Simulation summary

CaMg2Ag4 in I4/mmm by SevenNet-0 (machine-learned potential) => single-crystal elastic constant C44 14.80 GPa, Poisson's ratio from the Hill-averaged bulk and shear moduli 0.360, longitudinal sound speed in the polycrystalline material 3.670 km/s, transverse acoustic velocity v_T in polycrystalline form 1.715 km/s, elastic-constant Debye temperature T_D 208.1 K